## Hf<sub>3</sub>HgN (#63)
r²SCAN results
ΔH<sub>f</sub>: -0.93 eV/atom

## ZrSnO<sub>4</sub> (#15)
r2SCAN+rVV10 results
ΔH<sub>f</sub>: -2.82 eV/atom

## TiFeCoAl (F-43m)
r2SCAN+rVV10 results
ΔH<sub>f</sub>: -0.47 eV/atom

## Ga16Al16As31P (Fmm2)
r2SCANh results
ΔH<sub>f</sub>: -0.57 eV/atom

## YMoN<sub>2</sub> (#62)
r²SCAN results
ΔH<sub>f</sub>: -1.31 eV/atom

## monoclinic zinc diarsenide
r²SCAN results
ΔH<sub>f</sub>: -0.22 eV/atom
experimental value: formation enthalpy -7.6 kcal/mol (298 K)

## LuAg<sub>8</sub>Mg<sub>16</sub>Ga<sub>7</sub>Te<sub>32</sub> (#121)
HSEsol results
ΔH<sub>f</sub>: -0.71 eV/atom

## VMo<sub>2</sub>O<sub>8</sub> (#12)
r2SCAN+rVV10 results
ΔH<sub>f</sub>: -2.20 eV/atom

## Heusler Rh<sub>2</sub>HfAl
r²SCAN results
ΔH<sub>f</sub>: -1.07 eV/atom

## LiHf<sub>4</sub>Se<sub>8</sub> (#166)
r2SCAN+rVV10 results
ΔH<sub>f</sub>: -1.54 eV/atom

## LaMg<sub>7</sub> (#71)
r2SCAN+rVV10 results
ΔH<sub>f</sub>: -0.04 eV/atom

## Co<sub>7</sub>NiSi<sub>16</sub> (#225)
r²SCAN results
ΔH<sub>f</sub>: -0.41 eV/atom